First-principles data

HfAl2F8 (C2/m), +2% biaxial strain in the (010) plane, other dimensions held by G0W0+BSE -> lowest direct exciton binding energy 1.544 eV, lowest bright exciton energy 5.139 eV, BSE refractive index at 589 nm 1.551
C6HI2N3O6 (C2), P = 1.5 GPa by G0W0+BSE -> lowest direct exciton binding energy 2.005 eV, lowest bright exciton energy 3.297 eV
barium aluminum zirconium oxide (BaAl2ZrO6) (R32) by G0W0+BSE -> lowest direct exciton binding energy 0.555 eV, lowest bright exciton energy 4.378 eV, BSE refractive index at 589 nm 2.120
MgLa2TiO6 (R-3) by G0W0+BSE (remark: doubtful) -> lowest direct exciton binding energy 0.721 eV, lowest bright exciton energy 5.152 eV, BSE refractive index at 589 nm 2.191